formula	system	functional	shortest Re–As separation, defect charge -1 [Å]	distance of the Re atom from the lattice site, charge -1 [Å]
cubic aluminium arsenide	point defect Re(Al)	HSE	2.41	0.10